crystal & space group & theory & remark & energy of the lowest non-ferromagnetic order relative to the ferromagnetic state [meV per magnetic atom] \\
\hline
La2CoMnO6 & P21/c & PBE & - & 13 \\
iron(II) titanate (FeTiO$_{3}$) & Cc, monoclinic & r2SCAN+U & - & -22 \\
CrRb$_{3}$S$_{4}$ & Ccc2, orthorhombic & r2SCAN & - & 0.0 \\
O$_{4}$SiVZn & Cmcm, orthorhombic & r2SCAN+U & - & -97 \\
Gd$_{3}$S$_{5}$ & P1, triclinic & PBE & - & -2 \\
GeMn$_{2}$ & I4/mmm, tetragonal & r2SCAN & - & -43 \\
K2NiF4-type FeO$_{4}$Sr$_{2}$ & - & r2SCAN+U+rVV10 & the magnetic order is undecided & 3 \\
CsCrWCl6 & Cm & r2SCAN+U+rVV10 & - & -108 \\
Ag$_{4}$Lu$_{4}$O$_{9}$ & Cm, monoclinic & r2SCAN & - & -29 \\
Be3CrO5H & P-3m1 & r2SCAN+rVV10 & - & -154 \\
Mn$_{7}$O$_{8}$ & Fm$\bar{3}$m, cubic & r2SCAN+U & - & -53 \\
NaCaVF5 & C2/m & r2SCAN+U & - & -51 \\
Na$_{2}$O$_{6}$OsTa & P2$_{1}$/c, monoclinic & r2SCAN & - & -272.9 \\
Cs$_{2}$FeNiO$_{4}$ & I$\bar{4}$, tetragonal & r2SCAN+U & - & -423 \\
Na$_2$CoO$_3$ & Cmc2$_1$, #36 & r2SCAN+U & - & -222.7 \\
F$_{6}$MnW & R$\bar{3}$, rhombohedral & r2SCAN+U & - & -18 \\
OsN2F3 & C2/c & r2SCAN & - & -12 \\
AgGd$_{4}$Mg$_{2}$Ni$_{2}$ & Cmmm, orthorhombic & r2SCAN & - & 0.0 \\
CrMnO$_{4}$Ti & P4$_{1}$, tetragonal & r2SCAN+U & - & -35 \\
strontium ferrate(IV) (SrFeO$_{3}$) & R$\bar{3}$m, rhombohedral & r2SCAN & - & 6 \\
CuFeVO5 & C2/c & r2SCAN+U & - & -71 \\
Br$_{2}$Cl$_{6}$MoZr & P2, monoclinic & r2SCAN+U+rVV10 & - & -1 \\
MnTeO3 & P63mc & r2SCAN+U & - & -38 \\
iron(II,III) oxide (Fe$_{3}$O$_{4}$) & I4$_{1}$/amd, tetragonal & r2SCAN+U & - & -102 \\